According to r2SCAN, La on Hf's site near the interface of monoclinic HfO2(001) on amorphous SiO2 (0.9 Å into the monoclinic HfO2 from interface 2, at a site bonded to 7 O, Fermi level at the VBM of monoclinic HfO2, against double hcp La and hcp Hf) (remark: one site in one model; not checked against measurements) has a formation energy (charge +1) of 1.99 eV, a formation energy (charge 0) of 2.56 eV and a formation energy (charge -1) of 3.36 eV.